According to r2SCAN meta-GGA, an O atom (bonded to 2 Ga and 1 Zn; 3.68 Å from the defect) at interstitial H (charge -1; as a hydroxyl; nearest metals Ga at 2.5 Å, Zn at 2.6 Å, Ga at 2.7 Å, Zn at 2.7 Å and Zn at 2.9 Å) in amorphous Ga-Zn mixed oxide with a molar Ga-to-Zn ratio of 2:1 (remark: such values missed their lab check; a learned potential made the glass; metals trap two of the electrons; includes a lasting rearrangement of the glass; the sign means little, as η is near 1) has a ¹⁷O QCC (C_Q) of 3.46 MHz and an electric field gradient asymmetry parameter of 0.95.
According to HISS, an undercoordinated Si atom with three O neighbours near the interface of 4H-SiC/SiO$_{2}$ on the polar faces of the 4H-SiC (4.6 Å into the amorphous SiO2 from interface 1, the Si face, (0001), of 4H-SiC against SiO2, total charge 0, reaction: Si• + H2S → Si-SH + H) (remark: one path at one site in one model; an end point may not be fully relaxed; not checked against measurements) has an E$_{TS}$ − E$_{FS}$ of 0.16 eV.
According to HSE06 hybrid DFT, a substitutional lithium impurity at the zinc site next to a substitutional hafnium impurity at the indium site in IGZO (P2/m) (Ga and Zn ordered in rows, charge +1, spin 1/2, on the In site with 6 O at a mean 2.19 Å, about C1 symmetry, nucleus: In with 6 O at 2.16 to 2.23 Å, 4.63 Å from the atom with the most spin) (remark: the isotropic part lacks core polarization) has a ¹¹⁵In hyperfine A-tensor eigenvalue with the smallest absolute value of -11.8 MHz, an intermediate-magnitude principal value of the ¹¹⁵In hyperfine tensor of -13.1 MHz and a largest-magnitude principal value of the ¹¹⁵In hyperfine tensor of -13.2 MHz.
At the r2SCAN on HSE06 geometries level, W on Hf's site next to a vacancy of O in monoclinic HfO2 (P21/c) (charge 0, spin 1, on the O site with 4 Hf at a mean 2.20 Å, about C1 symmetry, nucleus: Hf with 7 O at 2.04 to 2.25 Å, 3.4 Å from the atom with the most spin) shows an integrated spin magnetization in the atom's Voronoi volume of 0.008 electrons.